According to ωB97M-V/SMD//B3LYP-D4, the aqueous cleavage of the B-F bond of [B(OH)3-F]⁻ by water (helped by HF) (3 further explicit waters, etchant at 1 mol/L, dissociative path) (remark: this method missed its lab check) has a relative electronic energy of the product complex (separated reactants set to zero) of -35.6 kJ mol⁻¹.

According to r²SCAN+rVV10, W(NtBu)2(NMe2)2 adsorbed on bare α-Al2O3(0001) (coverage 0.73 per nm², intact) has a sum of the net atomic Bader charges over the adsorbate of -0.14 e and a ΔE_vac on adsorption of -1.36 eV.

At the r2SCAN level, an In atom (bonded to 5 O; 2.72 Å from the defect) at an O vacancy holding one H (charge -1; as H on metal; the missing O was bonded to 1 In, 1 Ga and 1 Zn; nearest metals In at 1.5 Å, Ga at 1.7 Å, Zn at 1.9 Å, Zn at 3.4 Å and Zn at 3.4 Å) in InGaZnO4 (amorphous, low density, 5.24 g/cm³) (remark: not checked against measurements; a learned potential made the glass; metals trap two of the electrons, and in HSE06 such forms are almost never as stable as charge +1; without the cell's charged background, about 0.2 eV higher per unit of positive charge; with the core hole its sign may differ) shows an initial-state In 1s core-level shift (CLS) from the mean In binding energy in the defect-free film of 0.07 eV and an initial-state chemical shift of the In 1s XPS binding energy from the same atom's defect-free value of 0.30 eV.

At the CCSD(T)//PBE0-D3(BJ) level, the gas-phase reaction SeCl2 + H2O → SeCl(OH) + HCl (remark: not checked against measurements) shows a reaction enthalpy at 298 K of 34.8 kJ mol⁻¹.

According to r²SCAN+rVV10, an individual H2O molecule on an unsupported graphene monolayer containing a single-ring six-vacancy cluster with 6 N_C substitutions on its rim (at the transition state for passing through) has an adsorbate harmonic frequency with the sheet frozen (7th highest mode) of 223 cm-1, an adsorbate harmonic frequency with the sheet frozen (8th highest mode) of 210 cm-1 and an imaginary wavenumber of the unstable mode along the path with the membrane kept stationary of 110 cm-1.

At the r²SCAN with HSE06 band edges level, Sn on Y's site in YAl3N4 (space group Cm) (an ordered alloy, in the growth that favours it most, with chemical potentials relative to the elements of 0 eV for Sn and -2.89 eV for Y) (remark: the host itself is unstable; the chemical potentials are unsure; not checked against measurements) shows a formation energy at the VBM for charge state +1 of -2.65 eV, a formation energy at the VBM for charge state -1 of 4.96 eV and a formation energy with the Fermi level at midgap of -0.79 eV.

According to r2SCAN, cubic W (space group Im-3m) (under a constant hydrostatic tension of 2 GPa, in shear on (112) along [-1-11], other stresses relaxed, stress and strain counted from the hydrostatic state) has an ε⊥ (normal to the slip plane) at shear strain γ = 1.4% of 0.0 %, an ε⊥ (normal to the slip plane) at shear strain γ = 3.5% of 0.0 %, an ε⊥ (normal to the slip plane) at shear strain γ = 7% of 0.2 %, an ε⊥ (normal to the slip plane) at shear strain γ = 10.5% of 0.5 %, an ε⊥ (normal to the slip plane) at shear strain γ = 14% of 0.9 % and an ε⊥ (normal to the slip plane) at shear strain γ = 17.5% of 1.5 %.

At the HSE06-D3(BJ)//r²SCAN+rVV10 level, the hydroxylated (0001) surface of wurtzite ZnO with 5.6 bridging OH groups per nm² (1.08 nm² cell) (remark: the polar slab has an unscreened field) shows a slab E_HOMO (vacuum level = 0) of -4.99 eV and a LUMO energy of the slab relative to the vacuum level of -2.13 eV.

According to transition-state theory on rev-vdW-DF2//r²SCAN+rVV10 (no better than guessing on published processes), the initial uptake of Mo(CO)6 with no inhibitor on bare Mo(110) versus amorphous SiO2 with 4.1 Si-CH3 per nm² (precursor at 10 Pa) (remark: this method missed its lab check on sticking probabilities; first steps on ideal surfaces, not a film's selectivity; one patch of a glass that a learned potential made; the slab may have a lower form; this approach missed its lab check on selectivity; uptake on Mo(110) may be too high) has a log10 of the uptake rate on Mo(110) over that on methylated SiO2 (150 °C) of 14.8, a log10 of the uptake rate on Mo(110) over that on methylated SiO2 (250 °C) of 12.6 and a log10 of the uptake rate on Mo(110) over that on methylated SiO2 (350 °C) of 11.0.

At the r²SCAN on HSE06 geometries level, a defect pair of interstitial hydrogen and germanium on the silicon site in 4H-SiC (space group P63mc) (4H polytype, charge 0, spin 1/2, on the quasi-cubic site of Si, about Cs symmetry, nucleus: C with 3 Si at 1.87 to 1.90 Å, 1 Ge at 1.96 Å and 1 H at 2.11 Å, 2.11 Å from the atom with the most spin, mean of 2 alike) (remark: this charge is never the stable one) shows a Voronoi spin population of the atom of 0.035 electrons.

According to ωB97M-V with measured sublimation enthalpies and rev-vdW-DF2's formation energy of the solid, the reaction [RuF5]2(g) + 11/2 SiH4(g) → Ru2Si3(s) + 5/2 SiF4(g) + 11 H2(g) (remark: this method missed its lab check) has a ΔHr at 298 K of -26.57 eV.

According to r²SCAN on r²SCAN+rVV10 geometries, the reaction Si-H + HBr → Si-Br + H2 of one molecule with one Si-H bond in hydrogenated amorphous silicon nitride (a-SiN:H, 20 at.% H, Si44N62H26 supercell) (at one 1.48 Å bond picked for a low product, with the attacked Si bonded to 1 H and 3 N, and the leaving H to 1 Si) (remark: the same calculation in r2SCAN+rVV10 missed its lab check on reaction energies; the glass is a bond-switching model) has a reaction energy E_rxn (w.r.t. the isolated molecule and bare glass, by-product outgassed, negative if downhill) of -0.95 eV.